Computed values

1. Mn₂FeCoNi₂ (space group P3m1): r2SCAN meta-GGA theoretical density 7.917 g/cc, mean distance to the closest neighbouring atom 2.460 Å, a-axis lattice constant 4.030 Å, c-axis lattice parameter 5.100 Å, average Co-site bond length (14 nearest neighbors) 2.659 Å
2. AgGaSTe (space group P3m1): r2SCAN+D3(BJ) theoretical density 5.970 g/cc, mean distance to the closest neighbouring atom 2.540 Å, a-axis lattice constant 3.616 Å, average Ag-site bond length (4 nearest neighbors) 2.669 Å
3. YSc₄AlN₆ (space group P2/m): r2SCAN meta-GGA theoretical density 4.547 g/cc, mean distance to the closest neighbouring atom 2.220 Å, a-axis lattice constant 5.543 Å, b 3.194 Å, c-axis lattice parameter 7.833 Å, conventional unit cell angle β 90.28 degrees
4. MgPd5Al2 (space group I4/mmm): r2SCAN meta-GGA theoretical density 8.613 g/cc, mean distance to the closest neighbouring atom 2.626 Å, a-axis lattice constant 4.086 Å, c-axis lattice parameter 14.09 Å, average Al-site bond length (12 nearest neighbors) 2.676 Å